## TaW₃S₄Se₄ in Pm, Nb atom occupying a W lattice site (site 3 of 3), 1 out of 6
r²SCAN+D3(BJ) results
substitution energy: -1.0 eV

## Tl₃TaS₄ in I4̄3m, Ti atom occupying a Ta lattice site, 1 out of 4
SevenNet-0 (machine-learned potential) results
substitution energy: -0.3 eV